Q: What does r2SCAN meta-GGA give for the Mg-vacancy pair (Mg_Co–Va_Co) in CaF2-type CoSi2 (in the lowest-lying minimum on its diffusion path) (remark: not checked against measurements)?
A: The minimum principal component of the elastic dipole tensor (positive = expansive) is 4.9 eV, the middle principal value of the elastic dipole tensor P_ij (positive = expands the crystal) is 14.3 eV and the highest principal component of the elastic dipole tensor, P_max (positive for expansion of the host) is 15.3 eV.

Task: estimate the ωB97M-V//ωB97X-D3(BJ) result for the gas-phase dissociation ZrF4(SMe2)⁺ (in loosely held pieces) → ZrF4⁺ + Me2S (remark: not checked against measurements).
Answer: fragmentation energy at 0 K 5.53 eV

Task: estimate the r2SCAN meta-GGA result for Rh on Ta's site in amorphous Ni50Ta50 (mean over sites) (remark: a learned potential made the glass).
Answer: Rh Bader charge -1.06 e, V_B(Rh) 17.8 Å^3, m_Rh 0.0 μB and shortest interatomic distance from Rh 2.50 Å

Q: What does r2SCAN+rVV10 give for the reaction Mo(PhEt)2 → C16H19Mo* + H* (by C-H scission; Mo(PhEt)2 = bis(ethylbenzene)molybdenum) at a full inhibitor layer of acetic acid (bound by AcOH → C2H3O* + O* + ½ H2; 3.9 per nm²) on bare Mo(110) (1.54 nm² cell)?
A: The Bader charge on the reacting Mo atom in the transition state is 0.21 e, the Bader charge on the reacting C atom in the transition state is -0.38 e and the Bader charge on the reacting H atom in the transition state is -0.27 e.

Task: estimate the ωB97M-V//ωB97X-D3(BJ) result for the gas-phase ion-pair formation e⁻ + Ta(NtBu)(NH2)3 → Ta(NH2)3⁺ + NtBu⁻ + e⁻ (remark: not checked against measurements).
Answer: thermochemical onset at 0 K 11.41 eV

Task: estimate the r2SCAN+rVV10 result for zinc-doped ZrO2, monoclinic P21/c polymorph, 3.12% cation-site substitution, 1.56% of O sites vacant as compensation (coherent with the (001) plane of the polar phase at -2% biaxial strain, in its own most stable orientation, one SQS supercell (Zr31ZnO63)).
Answer: average Born effective charge of Zn 2.47 e, average Born effective charge of Zr 5.29 e and average Born effective charge of O -2.64 e

Task: estimate the r2SCAN meta-GGA result for the C-Ti pair (C_N–Ti_Al) in wurtzite AlN (lowest-energy configuration for each charge state) (remark: not checked against measurements).
Answer: algebraically smallest eigenvalue of P_ij, the elastic dipole tensor, in the 0 charge state (positive if the crystal expands) 3.8 eV, intermediate principal elastic dipole component, charge 0 (sign convention: positive = expansive) 10.1 eV and largest principal value of the elastic dipole tensor in charge state 0 (positive for lattice expansion) 10.1 eV

Q: What does LAK on r2SCAN geometries give for an O atom (bonded to 1 Ga and 3 Zn; 3.05 Å from the defect) at an O vacancy (charge 0; the missing O was bonded to 1 Ga and 2 Zn; nearest metals Ga at 1.4 Å, Zn at 1.8 Å, Zn at 1.9 Å, Ga at 2.9 Å and Ga at 3.0 Å) in melt-quenched amorphous InGaZnO4 (quench rate 3 K/ps) (remark: such values missed their lab check; a learned potential made the glass)?
A: The ¹⁷O C_Q is 2.12 MHz.

Q: What does optB88-vdW//rev-vdW-DF2 give for (CH3)3CNH2 adsorbed on a (0001) ruthenium surface already carrying 1.9 ethylcyclopentadienyl ligands per square nanometer (A = 1.59 nm²) (remark: the same calculation in rev-vdW-DF2 missed its lab check on clean surfaces)?
A: The E_ads (negative if bound) is -1.26 eV.

Task: estimate the ωB97M-V//ωB97X-D3(BJ) result for gaseous Y(iPr-fmd)2 (name: bis(N,N'-diisopropylformamidinato)yttrium) (remark: a ground state's spin is unsure; more diffuse functions might bind the anion more; the ion is at best metastable).
Answer: Y 5s weight in the excess-electron MO of the relaxed anion 51 %, Y 4d weight in the excess-electron MO of the relaxed anion 12 %, weight of the relaxed anion's excess-electron orbital outside the span of the occupied free-atom shells 27 % and r_rms (added-electron orbital, anion at its optimized geometry) 3.1 Å

Q: What does RPBE//r2SCAN+rVV10 give for the reaction Si-H* + HfCl4 → Si-HfCl3* + HCl (ligand exchange on a hydrogen-ended surface) on Si(100)-(2×1), with one H on each dimer atom (1.18 nm² cell) (remark: not checked against measurements)?
A: The activation energy from the adsorbed state is 1.70 eV, the apparent activation energy (TS relative to the separated reactants) is 2.22 eV, the ΔE‡_rev (adsorbed products) is 0.19 eV and the overall energy barrier including desorption (largest rise from any state to a later one) is 2.22 eV.

Task: estimate the r2SCAN+rVV10//rev-vdW-DF2 result for atomic O adsorbate/Al3Sc(111) (mixed Al/Sc termination) (remark: the same calculation in rev-vdW-DF2 missed its lab check).
Answer: formation energy w.r.t. H2O(g) + H2(g) -2.27 eV

Q: What does scalar-relativistic r2SCAN give for a pair of neutral Ni and Br atoms in vacuum (lowest state identified, spin-unrestricted SCF)?
A: The net unpaired electron count at an internuclear distance of 0.6 Å is 1, the net unpaired electron count at an internuclear distance of 0.7 Å is 1, the net unpaired electron count at an internuclear distance of 0.8 Å is 1, the net unpaired electron count at an internuclear distance of 0.9 Å is 1, the net unpaired electron count at an internuclear distance of 1 Å is 1 and the net unpaired electron count at an internuclear distance of 1.1 Å is 1.

Q: What does r2SCAN + a Boltzmann size-effect model give for MgAg2Zn (Fm-3m, cubic) ((001)-oriented single crystal, current in the (001) plane at 90° to [110], completely diffuse boundary scattering at the surfaces) (remark: not checked against measurements; its bulk resistivity comes from a calculation that missed its lab check)?
A: The electrical resistivity at T = 295 K for a square cross-section interconnect line with 5 nm width is 24.0 μΩ-cm, the electrical resistivity at T = 295 K for a square cross-section interconnect line with 10 nm width is 14.2 μΩ-cm and the electrical resistivity at T = 295 K for a square cross-section interconnect line with 20 nm width is 9.22 μΩ-cm.

Task: estimate the a collision-limit estimate on PBE0-D3(BJ) result for the gas-phase reaction Nb(NtBu)(NH2)3 → Nb(NtBu)(NH2)2 + NH2 (remark: not checked against measurements).
Answer: log₁₀ of the upper-bound high-pressure-limit rate coefficient in s⁻¹ at 200 °C -23.6, log₁₀ of the upper-bound high-pressure-limit rate coefficient in s⁻¹ at 300 °C -16.2 and log₁₀ of the upper-bound high-pressure-limit rate coefficient in s⁻¹ at 400 °C -11.1

Task: estimate the LDA on r2SCAN+rVV10 geometries result for a substrate-free HfO2 film 6 cation layers thick, cut parallel to the (110) plane of the tetragonal P42/nmc crystal (Miller indices referred to a 3.6 × 3.6 × 5.2 Å cell, NH substituted for O, 1 per 26 Å² surface cell on each side) (remark: not checked against measurements; the film left that phase as it relaxed, and what it became depends on the search; sensitive to the arrangement of H).
Answer: magnitude of the vacuum potential step across the slab 0.00 eV